DFT results

Compound	Space group	System	Theory	Remark	Result
CsAsSe2	Pbca	tin at the arsenic position (SnAs)	DD-RSH-CAM	further charges may be stable	transition level above valence band (0/-1) 1.09 eV; transition level below conduction band (0/-1) 1.41 eV
ZnS	P3m1	fluorine at the sulfur position (FS), 1a site at (0, 0, 0.34)	HSE06	-	transition level above valence band (+1/-1) 2.62 eV; transition level below conduction band (+1/-1) 0.77 eV
wurtzite AlSb	-	antisite aluminum on the antimony sublattice (AlSb)	r2SCAN+rVV10 with HSE06 band edges	further charges may be stable	transition level above valence band (-1/-2) 0.84 eV; transition level below conduction band (-1/-2) 0.79 eV
Na14Cd2O9	P-3	interstitial H	DD-RSH-CAM	further charges may be stable	transition level above valence band (+1/-1) 4.73 eV; transition level below conduction band (+1/-1) 0.14 eV
α-Mg3Bi2	P-3m1	O on Bi's site	HSE06	-	transition level above valence band (+1/0) 0.24 eV; transition level below conduction band (+1/0) 0.00 eV
AgScS2	P-3m1	manganese at the scandium position (MnSc)	HSE06	-	transition level above valence band (+1/0) 0.16 eV; transition level below conduction band (+1/0) 1.78 eV; transition level above valence band (0/-1) 0.46 eV; transition level below conduction band (0/-1) 1.47 eV
InAsSe3	C2/m	Se on In's site	HSE06	further charges may be stable	transition level above valence band (+1/-1) 0.33 eV; transition level below conduction band (+1/-1) 0.55 eV
BaBiSbO6	P-31c	O vacancy	HSE06	further charges may be stable	transition level above valence band (+2/+1) 1.60 eV; transition level below conduction band (+2/+1) 1.76 eV; transition level above valence band (+1/0) 1.81 eV; transition level below conduction band (+1/0) 1.55 eV